Calculated properties

At the r2SCAN+rVV10 level, Fe_4 on the (101) surface of α-cristobalite SiO2 bearing 4.9 F atoms per nm² (remark: this method missed its lab check; reactions weren't searched for, so a lower one may exist) shows an energy difference E(surface bonds broken) − E(lowest intact form) of -0.62 eV.